reaction of adsorbed RhCl(PF₃)₂ with adsorbed BH₂ to form adsorbed Rh(PF₃)₂ and BH₂Cl on Rh(211)
functional: r2SCAN+rVV10//rev-vdW-DF2
remark: this method puts whole depositions too far uphill; a bond is so stretched that an adsorbate may be little more than its pieces; the slab's lower magnetic state isn't used
energy of reaction with all species adsorbed separately: 0.19 eV

Cu₂O(100) surface bearing 5.6 bridging OH groups per nm², representing the native oxide of copper, reaction O-H* + CoCp(CO)2 → O-Co(CO)2* + CpH (CoCp(CO)2 = dicarbonyl(cyclopentadienyl)cobalt), 1.43 nm² cell
functional: optB88-vdW//r2SCAN+rVV10
remark: not checked against measurements
reaction energy from the separated reactants to the adsorbed products: 0.15 eV
ΔE_rxn (separated reactants → separated products, surface annealed): 0.60 eV

CH₃NH(ads) → CH₂NH(ads) + H(ads) on the Co(0001) surface
functional: RPBE//rev-vdW-DF2
remark: not checked against measurements
energy of reaction with all species adsorbed separately: 0.14 eV

H loss from adsorbed Mo(NH)F₃ to give MoNF₃* and H* on β-Mo₂N(001) with Mo/N termination
functional: r2SCAN+rVV10//rev-vdW-DF2
remark: this method puts whole depositions too far uphill
energy of reaction with all species adsorbed separately: 0.00 eV

(101)-oriented alpha-cristobalite SiO₂ with a silanol number of 4.9 OH/nm2 (all single silanols), reaction O-SiH(NMe2)2* + NH2 → O-SiH(NMe2)(NMeCH2)* + NH3 (hydrogen abstraction by a radical; following O-H* + SiH(NMe2)3 → O-SiH(NMe2)2* + HNMe2; the grafted Si is bonded to one O of the surface), 1.63 nm² cell
functional: HSE06-D3(BJ)//r2SCAN+rVV10 with a CCSD(T) cluster correction
remark: not checked against measurements
energy of the separated products relative to the separated reactants: -0.63 eV
energy of reaction with all products still adsorbed, relative to the isolated reactants: -0.77 eV
E_des of the gas-phase product: 0.14 eV

the reaction cyclo[CH2CH2CH2CH2CH2CH2]* → cyclo[CH2CH2CH2CH2CH2CH]* + H* on Si-terminated Mo5Si3(110)
functional: rev-vdW-DF2
remark: not checked against measurements
energy of reaction with all species adsorbed separately: -0.17 eV

Ru(0001) with 1 ML of H in fcc hollow sites, reaction SiMe3(NMe2) → SiMe3* + NMe2* (SiMe3(NMe2) = (dimethylamino)trimethylsilane), 1.01 nm² cell
functional: optB88-vdW//r2SCAN+rVV10
remark: not checked against measurements
reaction energy from the separated reactants to the adsorbed products: 0.65 eV

reaction Pt(MeCp)(CH3)* → Pt(CH3)* + (MeCp)* on Si-terminated PtSi(011) (axes b < a < c)
functional: optB88-vdW//rev-vdW-DF2
remark: this method puts whole depositions too far uphill
energy of reaction with all species adsorbed separately: -0.25 eV

AlN(0001), with NH2 on three in four of the top Al atoms and NH3 on the rest, reaction N-H* + Ru(C6H6)(chd) → N-Ru(C6H6)(chd·H)* (Ru(C6H6)(chd) = (benzene)(1,3-cyclohexadiene)ruthenium), 1.00 nm² cell
functional: r2SCAN+rVV10
remark: not checked against measurements; includes a surface proton's move; the polar slab has an unscreened field
ΔE, separated reactants → adsorbed products, annealed surface: 0.63 eV

CH₃OH(ads) → CH₂OH(ads) + H(ads) on the Ir(111) surface
functional: optB88-vdW//rev-vdW-DF2
remark: not checked against measurements
energy of reaction with all species adsorbed separately: -0.16 eV

clean Mo(110) surface, reaction benzotriazole → C6H4N3* + H* (by C-H scission), 1.12 nm² cell
functional: r2SCAN+rVV10
remark: not checked against measurements
reaction energy from the separated reactants to the adsorbed products: -4.27 eV

reaction Cu(C2H4)* → Cu* + C2H4* on Al-terminated θ-CuAl2(001)
functional: rev-vdW-DF2
remark: this method puts whole depositions too far uphill; the surface itself rearranges
energy of reaction with all species adsorbed separately: -0.18 eV

the reaction SiH3N(CH3)2* → SiH2N(CH3)2* + H* on Si-terminated NbSi2(10-12)
functional: rev-vdW-DF2
remark: not checked against measurements
energy of reaction with all species adsorbed separately: -0.46 eV

amorphous Al2O3 with 7.2 OH per nm², reaction C5H9O2* + H2 → tBuCOOH + H* at a full inhibitor layer of pivalic acid (bound by tBuCOOH + OH* → C5H9O2* + H2O; 3.6 per nm²), 1.11 nm² cell
functional: ωB97M-V//r2SCAN+rVV10
remark: r2SCAN+rVV10 missed its lab check on layers' densities and losses; one patch of a glass that a learned potential made; the slab has a lower form
reaction energy from the separated reactants to the adsorbed products: 0.71 eV
energy of the separated products relative to the separated reactants: 2.17 eV
E_des of the gaseous product: 1.46 eV

β-Si₃N₄(0001) with 6.0 OH/nm² and 6.0 NH/nm², reaction N-H* + RuCp2 → N-Ru(C5H5)* + CpH (RuCp2 = bis(cyclopentadienyl)ruthenium), 1.50 nm² cell
functional: ωB97M-V//r2SCAN+rVV10
remark: not checked against measurements; a structure isn't fully relaxed; the slab has a lower form
reaction energy from the separated reactants to the adsorbed products: 1.84 eV
energy of the separated products relative to the separated reactants: 2.21 eV
E_des of the gaseous product: 0.37 eV

clean TiN(100), reaction C5H7O2* + H2O → Hacac + OH* at a full inhibitor layer of acetylacetone (enol) (bound by Hacac → C5H7O2* + ½ H2; 3.4 per nm²), 1.78 nm² cell
functional: optB88-vdW//r2SCAN+rVV10
remark: r2SCAN+rVV10 missed its lab check on layers' densities and losses
reaction energy from the separated reactants to the adsorbed products: -0.20 eV
energy of the separated products relative to the separated reactants: 0.96 eV
E_des of the gaseous product: 1.17 eV